DFT results

PBEsol predicts that SnHfO₃ in R3m has a wavenumber of the lowest-lying optical phonon at the Brillouin zone centre (negative if imaginary) of 122.4 cm^-1, a relative permittivity εr (electronic contribution, averaged over directions) of 5.845, a long-wavelength refractive index n∞ averaged over polarisation directions of 2.418 and a ne − no of -0.083.

DD-RSH-CAM predicts that Tl₂HgSiSe₄ in I4̄2m (under +2.4% shear between [110] and [001]) has a calculated minimum direct band gap of 1.675 eV.

r²SCAN+D3(BJ) gives BaCdB₂O₅ in C2 (remark: without LO-TO splitting) a maximum zone-center phonon frequency (no LO-TO splitting) of 1334 cm^-1.

LDA predicts that Pt₂CuAl in P4/mmm has a volume of 13 Å3/atom.

PBEsol gives La₂SbAs in R3̄m a density of 6.368 g/cc, an average nearest-neighbor distance ⟨dNN⟩ of 3.108 Å, an a of 4.427 Å, a c-axis length of 21.88 Å and an average nearest-neighbor distance at the 6-coordinate Sb site of 3.205 Å.

PET-OMat-S (machine-learned potential) predicts that SrAuIn₂Ge in I4mm (uniaxial strain ∥ [110]: +0.5%) has a wavenumber of the lowest-lying optical phonon at the Brillouin zone centre (negative if imaginary) of 49.08 cm^-1.

r2SCAN predicts that CuSc₄C₂S in P6̄m2 has a volume of 16 Å3/atom.

HSE06 predicts that SnSi₂Ge₂ in Cm has a formation energy of 0.1 eV atom⁻¹.

HISS predicts that Nb₂Mn in I4/mcm has a wavenumber of the lowest-lying optical phonon at the Brillouin zone centre (negative if imaginary) of 82.51 cm^-1.

OFR2 gives Y₂RuAl in P4/mmm a calculated VBM–CBM gap of 0.0 eV.

r2SCAN predicts that half-Heusler HfPtPb in F-43m (remark: without LO-TO splitting) has a maximum zone-center phonon frequency (no LO-TO splitting) of 153 cm^-1.

MACE-MPA-0 (machine-learned potential) gives MgB2GeO6 in R-3 a formation energy of -2.4 eV atom⁻¹.